First-principles data

With PBE, we obtain for a neutral Te vacancy (site 6 of 6) in Cd3MgTe6Zn2 in P3m1 (36-atom cell, from the pure elements) (remark: doubtful: it includes the strain energy of another functional's geometry) a formation energy of 2.49 eV.
Calculations on a neutral Cs vacancy in CsO2 (cesium superoxide) in I4/mmm (under -2% of biaxial strain in the (001) plane, 24-atom cell, Cs-rich) with PET-OMat-S (machine-learned potential) yield a formation energy of 2.71 eV.
With PBE, we obtain for a neutral Al vacancy in Al2N5Sc2Y in C2/m (30-atom cell, from the pure elements) a formation energy of 6.97 eV.
With PBEsol, we obtain for a neutral Pb-on-S antisite in SnPb3SSe2Te in Pmmm (32-atom cell, from the pure elements) a formation energy of 2.59 eV.
Calculations on a neutral Al antisite on the Ga site (site 5 of 5) in Al3Ga5N8 in P3m1 (48-atom cell, from the pure elements) with r²SCAN+rVV10 yield a formation energy of -1.95 eV.
With MACE-MPA-0 (machine-learned potential), we obtain for a neutral B antisite on the As site in BAs (boron arsenide) in I-4m2 (under -0.8% of biaxial strain in the (001) plane, 32-atom cell, B-rich) a formation energy of 1.52 eV.
With SevenNet-l3i5+D3(BJ) (machine-learned potential), we obtain for a neutral S-on-Sn antisite in ZrSnS4 in P-3m1 (24-atom cell, from the pure elements) a formation energy of 3.51 eV.
With LDA, we obtain for a neutral Se vacancy (site 1 of 6) in a sheet of BiSb3Se6 (20-atom cell, from the pure elements) a formation energy of 1.39 eV.
With LDA, we obtain for a neutral Zr vacancy in ZrSiS (zirconium silicon sulfide) in Cmme (under +1.6% of biaxial strain in the (110) plane, 24-atom cell, from the pure elements) (remark: doubtful: it includes the strain energy of another functional's geometry) a formation energy of 5.04 eV.
With PBE, we obtain for a neutral O interstitial defect in YAl2 (yttrium dialuminide) in Fd-3m (48-atom cell, Y-rich) a formation energy of -3.47 eV.
Calculations on a neutral Si vacancy in CdGe2Li2Si in R3m (24-atom cell, from the pure elements) with LDA (remark: doubtful: it includes the strain energy of another functional's geometry) yield a formation energy of 0.77 eV.
Calculations on a neutral F interstitial defect in ferroelectric LN (40-atom cell, from the pure elements) with LDA yield a formation energy of 0.19 eV.
With PBEsol, we obtain for a neutral B interstitial defect in N5NbTi4 in C2/m (30-atom cell, from the pure elements) a formation energy of 4.28 eV.
With PBEsol, we obtain for a neutral Se vacancy (6-fold site) in MnNi6Se8 in Fm-3m (30-atom cell, from the pure elements) (remark: doubtful: it includes the strain energy of another functional's geometry) a formation energy of 2.58 eV.
With r²SCAN+D3(BJ), we obtain for a neutral P vacancy (next to 2 Al and 2 In) in Al3InP2Sb2 in P1 (32-atom cell, from the pure elements) (remark: doubtful: it includes the strain energy of another functional's geometry) a formation energy of 3.31 eV.
Calculations on a neutral Ge vacancy in GeSiTi2 in C2/m (28-atom cell, from the pure elements) with PET-OMat-S (machine-learned potential) (remark: doubtful: the cell's symmetry or starting geometry may have kept it from a lower structure) yield a formation energy of 1.79 eV.
Calculations on a neutral In vacancy (4-fold site) in CuIn5O8 in F-43m (28-atom cell, from the pure elements) with RPBE yield a formation energy of 5.32 eV.
Calculations on a neutral P vacancy (next to 4 Ga) in AlAs4Ga5P2 in R3 (24-atom cell, from the pure elements) with PBEsol yield a formation energy of 3.31 eV.
With r2SCAN, we obtain for a neutral Yb vacancy in CrB-type YbSi in Cmcm (32-atom cell, Yb-rich) (remark: doubtful) a formation energy of 2.81 eV.
Calculations on a neutral N vacancy in willemite-II silicon nitride (28-atom cell, Si-rich) with rSCAN (remark: doubtful: it includes the strain energy of another functional's geometry) yield a formation energy of 3.87 eV.
With PBE, we obtain for a neutral Ga vacancy in AlGaIn2N4 in Pm (32-atom cell, from the pure elements) a formation energy of 6.43 eV.
With PBEsol, we obtain for a neutral C vacancy (site 4 of 4) in C4GeSi3 in P3m1 (32-atom cell, from the pure elements) (remark: doubtful: it includes the strain energy of another functional's geometry) a formation energy of 3.84 eV.
With PBEsol, we obtain for a neutral Ti vacancy (site 2 of 2) in C3Mo2Ti2 in R3m (28-atom cell, from the pure elements) a formation energy of 3.86 eV.
Calculations on a neutral N vacancy (site 2 of 2) in delta-molybdenum mononitride in P63mc (32-atom cell, N-rich) with LDA (remark: doubtful: it includes the strain energy of another functional's geometry) yield a formation energy of 3.16 eV.
Calculations on a neutral Si vacancy (site 2 of 5) in C3Si5 in Pm (32-atom cell, Si-rich) with PET-OMAD-S (machine-learned potential) yield a formation energy of 3.78 eV.
Calculations on a neutral N vacancy (site 2 of 4) in Al2GaN6Sc3 in R3 (24-atom cell, from the pure elements) with SevenNet-l3i5+D3(BJ) (machine-learned potential) yield a formation energy of 4.36 eV.
Calculations on a neutral vanadium vacancy in N3VZr2 in P-3m1 (24-atom cell, from the pure elements) with PBEsol (remark: doubtful) yield a formation energy of 2.13 eV.
With r2SCAN, we obtain for a neutral Zn antisite on the Pd site (site 1 of 2) in HgPd6Zn in P-6m2 (24-atom cell, from the pure elements) (remark: doubtful: it includes the strain energy of another functional's geometry) a formation energy of -0.98 eV.
With MACE-MPA-0 (machine-learned potential), we obtain for a neutral O vacancy (5-fold site) in MgTiO3 (magnesium metatitanate) in C2/m (30-atom cell, from the pure elements) a formation energy of 5.69 eV.
With PET-OMat-S (machine-learned potential), we obtain for a neutral As antisite on the Ga site (next to 3 As and 1 P) in AsGa3InP3 in P3m1 (32-atom cell, from the pure elements) a formation energy of 1.89 eV.
Calculations on a neutral Si interstitial in Si3Ti2Zr3 in P63/mcm (32-atom cell, from the pure elements) with LAK (remark: doubtful: it includes the strain energy of another functional's geometry) yield a formation energy of 1.10 eV.
With LDA, we obtain for a neutral Hf-on-Ta antisite in HfTaCN in R3m (28-atom cell, from the pure elements) (remark: doubtful: it includes the strain energy of another functional's geometry) a formation energy of -1.23 eV.